First-principles data

Compound	Space group	Case	Theory	Remark	Result
substitutional S on one Si site 1.5 Å below the Si-terminated IrSi(011) surface	-	axes b < a < c, S relaxes off the site	r2SCAN+rVV10 on rescaled rev-vdW-DF2 geometries	the same calculation in rev-vdW-DF2 missed its lab check on pure metals; reference state: a whole plane shifted sideways, so it may depend on the slab's size	segregation energy ΔE_seg referenced to a like site 4.5 Å beneath the surface (negative values favour this site) -0.34 eV
cubic Ta	Im-3m	S solute atom at an Ta lattice site, coherent TB on (112),, after sliding sideways from the ideal structure	r2SCAN	not checked against measurements; the reference site may not be converged; a lower structure may be missing	E_seg at the site nearest the fault plane, negative for binding -0.356 eV; E_seg at the most stable site near the fault, negative for binding -0.436 eV
cubic Cu	Fm-3m	Se_Cu at the (111) extrinsic stacking fault	RPBE on r2SCAN geometries	not checked against measurements	E_seg at the site nearest the fault plane, negative for binding -0.123 eV
hexagonal SiC	P63mc	C_Si at the (4,4) quadruple Shockley stacking fault (4SSF) on (0001), 4H polytype, Zhdanov numbers counted towards the Si face, charge 0	HSE06 on r2SCAN geometries (VASP)	not checked against measurements	stacking-fault segregation energy (site closest to the fault plane, bulk k-site reference, negative if favorable) 0.036 eV; ΔE_seg (most stable site near the fault vs. bulk cubic site, < 0 if bound) -0.013 eV
hexagonal Ru	P63/mmc	Ru-site In at the energy barrier top for 1/3[1-100] shear on (0001)	PBEsol on r2SCAN geometries	not checked against measurements; the reference site may not be converged	E_seg at the site nearest the fault plane, negative for binding -0.843 eV
cubic Au	Fm-3m	Pd solute atom at an Au lattice site, coherent TB on (111),	RPBE on rescaled r2SCAN geometries (VASP)	not checked against measurements	E_seg at the site nearest the fault plane, negative for binding 0.030 eV; E_seg at the most stable site near the fault, negative for binding 0.017 eV
Si-terminated NiSi2(111) with one Ni atom 0.7 Å below the surface replaced by Ta	-	-	rev-vdW-DF2	this method missed its lab check on pure metals; reference state: a whole plane shifted sideways, so it may depend on the slab's size	segregation energy ΔE_seg referenced to a like site 3.8 Å beneath the surface (negative values favour this site) -0.87 eV
substitutional C at the Co site 0.9 Å below the Co/Si-terminated CoSi(100) surface	-	C relaxes off the site	BEEF-vdW on rescaled rev-vdW-DF2 geometries	the same calculation in rev-vdW-DF2 missed its lab check on pure metals; reference state: run without spin, though it may be magnetic	segregation energy ΔE_seg referenced to a like site 4.3 Å beneath the surface (negative values favour this site) -1.60 eV
hexagonal ZnO	P63mc	Sb_O at the (0001) I2 stacking fault, charge -1	r2SCAN	not checked against measurements	dopant segregation energy at the site closest to the fault plane, taken from the side of the polar fault with the lower dopant energy, negative values meaning segregation is favored -0.124 eV
cubic GaSb	F-43m	boron on a gallium site at an antiphase domain boundary lying on (110), charge 0	r2SCAN (VASP)	not checked against measurements	E_seg at the site nearest the fault plane, negative for binding -0.230 eV
cubic C	Fd-3m	thallium replacing carbon at the intrinsic stacking fault on the (111) plane, charge -1	PBEsol on r2SCAN geometries	not checked against measurements	E_seg at the site nearest the fault plane, negative for binding -1.063 eV
cubic GaAs	F-43m	N_As at the (111) extrinsic stacking fault, charge 0	r2SCAN (VASP)	not checked against measurements	E_seg at the site nearest the fault plane, negative for binding 0.020 eV; E_seg at the most stable site near the fault, negative for binding 0.011 eV; change in the fault energy per 1% of sites (of the As sites, estimated for a dilute random solution) -0.7 mJ/m²
W substituting for one Ti atom in the first layer of the Ti(0001) surface	-	-	r2SCAN+rVV10 on rescaled rev-vdW-DF2 geometries	the same calculation in rev-vdW-DF2 missed its lab check on pure metals; magnetic, but relaxed without spin; reference state: magnetic, but relaxed without spin	segregation energy ΔE_seg referenced to a like site 4.5 Å beneath the surface (negative values favour this site) -0.17 eV
cubic Ag	Fm-3m	interstitial B atom at an intrinsic stacking fault (ISF) on (111)	r2SCAN (VASP)	not checked against measurements	segregation energy for the most stable site in the planar fault, with negative values meaning binding -0.134 eV
cubic RuAl	Pm-3m	tungsten on an aluminum site at an antiphase domain boundary lying on (110), with a shift of 1/2[1-11], after sliding sideways from the ideal structure	RPBE on r2SCAN geometries	not checked against measurements	E_seg at the site nearest the fault plane, negative for binding 0.299 eV; E_seg at the most stable site near the fault, negative for binding 0.024 eV
cubic Rh	Fm-3m	Ti solute atom at an Rh lattice site, coherent TB on (111),	r2SCAN	not checked against measurements	E_seg at the site nearest the fault plane, negative for binding -0.056 eV; E_seg at the most stable site near the fault, negative for binding -0.124 eV
hexagonal AlN	P63mc	Sc replacing Al at the I1 fault, (0001) plane,, charge 0	r2SCAN	not checked against measurements	E_seg at the site nearest the fault plane, negative for binding -0.039 eV; change in fault energy per 1% of sites, estimated for a dilute random solid solution 3.6 mJ/m²
cubic AlP	F-43m	tellurium replacing phosphorus at the intrinsic stacking fault on the (111) plane, charge +1	r2SCAN (VASP)	not checked against measurements; uncertain by about 0.005 eV from the potential step across the fault	dopant segregation energy at the site closest to the fault plane, taken from the side of the polar fault with the lower dopant energy, negative values meaning segregation is favored 0.030 eV; dopant segregation energy at the most favorable site near the fault, taken from the side of the polar fault with the lower dopant energy, negative values meaning segregation is favored -0.012 eV
cubic W	Im-3m	W-site Re at the energy barrier top for 1/2[11-1] shear on (112)	PBEsol on r2SCAN geometries	not checked against measurements	E_seg at the site nearest the fault plane, negative for binding -0.352 eV
cubic TiN	Fm-3m	V_Ti at the coherent (111) twin boundary (twin plane on a cation layer)	RPBE on r2SCAN geometries	not checked against measurements; the reference site may not be converged	E_seg at the site nearest the fault plane, negative for binding 0.546 eV; E_seg at the most stable site near the fault, negative for binding 0.203 eV
cubic Ir	Fm-3m	Ir-site In at the energy barrier top for 1/6[11-2] shear on (111)	r2SCAN	not checked against measurements	E_seg at the site nearest the fault plane, negative for binding -0.314 eV; change in fault energy per 1% of sites, estimated for a dilute random solid solution -15.3 mJ/m²
hexagonal Ge	P63/mmc	substitutional thallium atom occupying the germanium site at the (0001) stacking fault of type I3 (T2), charge -1	HSE06 on r2SCAN geometries (VASP)	not checked against measurements	E_seg at the site nearest the fault plane, negative for binding -0.005 eV
cubic RhAl	Pm-3m	germanium on a rhodium site at an antiphase domain boundary lying on (110), with a shift of 1/2[1-11], after sliding sideways from the ideal structure	PBEsol on r2SCAN geometries	not checked against measurements	E_seg at the site nearest the fault plane, negative for binding -1.363 eV
B_Ti in C49-TiSi2(021) (Si termination, site depth 1.3 Å)	-	axes a < c < b, B relaxes off the site	RPBE on rescaled rev-vdW-DF2 geometries	the same calculation in rev-vdW-DF2 missed its lab check on pure metals; the real surface would probably be partly covered by its own adatoms; a host atom moved far off its site; metastable, as a structure with a displaced host atom lies lower; reference state: a host atom moved far off its site	segregation energy ΔE_seg referenced to a like site 4.5 Å beneath the surface (negative values favour this site) -0.82 eV
InAs	F-43m	Sb on In's site at the coherent twin boundary on (111), a rotation twin, charge 0	HSE06 on r2SCAN geometries	not checked against measurements	E_seg at the site nearest the fault plane, negative for binding -0.027 eV; E_seg at the most stable site near the fault, negative for binding -0.061 eV
cubic Nb	Im-3m	Nb-site Ca at the energy barrier top for 1/2[1-11] shear on (110)	r2SCAN	not checked against measurements	E_seg at the site nearest the fault plane, negative for binding -0.554 eV; change in fault energy per 1% of sites, estimated for a dilute random solid solution -15.0 mJ/m²
InP	F-43m	Bi on P's site at the antiphase boundary on (110), after sliding sideways from the ideal structure, charge 0	r2SCAN	not checked against measurements; the reference site may not be converged	E_seg at the site nearest the fault plane, negative for binding -0.248 eV
hexagonal Zr	P63/mmc	Li_Zr at the (0001) I2 stacking fault	RPBE on r2SCAN geometries	not checked against measurements	E_seg at the site nearest the fault plane, negative for binding 0.018 eV; E_seg at the most stable site near the fault, negative for binding -0.071 eV
substitutional N on one Si site 1.9 Å below the Si-terminated PtSi(011) surface	-	axes b < a < c, N relaxes off the site	RPBE on rescaled rev-vdW-DF2 geometries	the same calculation in rev-vdW-DF2 missed its lab check on pure metals; metastable, as a structure with a displaced host atom lies lower; reference state: a whole plane shifted sideways, so it may depend on the slab's size	segregation energy ΔE_seg referenced to a like site 5.1 Å beneath the surface (negative values favour this site) -0.01 eV
one antimony atom incorporated in delta-phase Ni2Si at the silicon lattice site 0.6 Å below the (100) surface terminated by nickel	-	axes b < a < c, Sb relaxes off the site	r2SCAN+rVV10 on rescaled rev-vdW-DF2 geometries	the same calculation in rev-vdW-DF2 missed its lab check on pure metals	segregation energy ΔE_seg referenced to a like site 3.5 Å beneath the surface (negative values favour this site) -2.11 eV
Si	Fd-3m	interstitial K at the coherent twin boundary on (111), charge +1	PBEsol on rescaled r2SCAN geometries (VASP)	not checked against measurements	segregation energy for the most stable site in the planar fault, with negative values meaning binding -1.479 eV
C in place of one Si atom in the top plane of the Si-terminated CoSi2(111) surface	-	-	rev-vdW-DF2	this method missed its lab check on pure metals; the thin clean slab is slightly more stable with its upper planes slid; reference state: a whole plane shifted sideways, so it may depend on the slab's size	segregation energy ΔE_seg referenced to a like site 6.1 Å beneath the surface (negative values favour this site) -0.41 eV